Formula; Symmetry; Functional; Lowest zone-center optical phonon frequency (negative if imaginary) [cm⁻¹]
Fe6AlAsN2; I-42m; PET-OMat-S (machine-learned potential); 98.09